DFT results

1. (001)-oriented CaCl2-type calcium dibromide surface, d_slab = 4.3 Å: PBEsol mean nearest-neighbour distance 2.767 Å, film thickness (nucleus to nucleus) 2.882 Å, closest atom–atom distance 2.767 Å
2. (100)-oriented gamma-TaNO surface, d_slab = 18.6 Å: PBEsol mean nearest-neighbour distance 1.932 Å, film thickness (nucleus to nucleus) 17.12 Å, closest atom–atom distance 1.883 Å
3. (100)-oriented Ge5C surface (#44), d_slab = 5.7 Å: PBE mean nearest-neighbour distance 2.163 Å, film thickness (nucleus to nucleus) 4.755 Å, closest atom–atom distance 1.914 Å
4. (110)-oriented NiIrGeSi surface (#25), d_slab = 6.8 Å: r2SCAN mean nearest-neighbour distance 2.374 Å, film thickness (nucleus to nucleus) 4.729 Å, closest atom–atom distance 2.275 Å